Calculated properties

Crystal & Space group & Theory & Result \\
\hline
ordered Cs0.25Rb0.25K0.5I & #10 & BEEF-vdW & ΔE_f -1.73 eV per atom \\
Ba3BeN2S & #123 & MACE-MPA-0 (machine-learned potential) & lowest ω_opt(Γ) (< 0 if imaginary) -102.5 cm-1 \\